Y8Pt8O27(101) surface (space group C2, #5) by DFT (r2SCAN) -> surface energy 1.69 J m-2
alpha-tungsten monoboride(105) surface by DFT (r2SCAN) -> surface energy 2.89 J m-2
ZnAl3As3Se (space group Pmn21), (230) surface by DFT (r2SCAN) -> surface energy 0.56 J m-2
GdAuO3 (space group Pbcm), (101) surface by DFT (r2SCAN) -> surface energy 1.07 J m-2
Ti4SiC3 MAX phase(10-16) surface by DFT (r2SCAN) -> surface energy 2.85 J m-2
ZnSb2(301) surface (space group Pna2_1, #33) by r²SCAN+rVV10 (remark: may be polar) -> surface energy 0.58 J m-2
Ta2MoTcNi2B4(013) surface (space group Pmm2, #25), spin-unpolarized by DFT (r2SCAN) -> surface energy 3.41 J m-2
BaThFe6Ir2Sb24 (space group R-3), (11-20) surface, no spin by DFT (r2SCAN) -> surface energy 1.08 J m-2
TiPoO4(110) surface (space group C2/c, #15) by DFT (r2SCAN) -> surface energy 0.73 J m-2
YAlTiO5(100) surface (space group C2/c, #15) by DFT (r2SCAN) -> surface energy 0.91 J m-2
WN2 (space group Fd-3m), (100) surface by DFT (r2SCAN) (remark: may be polar) -> surface energy 2.16 J m-2
BiSc5Se4(105) surface (space group Immm, #71) by DFT (r2SCAN) -> surface energy 0.46 J m-2